1. orthorhombic SnSiO₄ [C222₁, no. 20], -1% equibiaxial strain in (001): PBEsol energy relative to the unstrained cell 0.417 meV/atom, mean in-plane stress, positive in tension -0.211 GPa
2. monoclinic FePd₂LiO₄ [C2/m, no. 12], under biaxial strain of +3% in the (010) plane, other dimensions fixed: PBEsol net moment 0.3 μB per atom
3. orthorhombic Hf₂SrPbO₆ [Pmm2, no. 25]: SevenNet-l3i5+D3(BJ) (machine-learned potential) elastic Debye temperature 397.1 K
4. SnGeBi₄Se₄Te₄, 2D slab: PBE calculated band gap 0.2 eV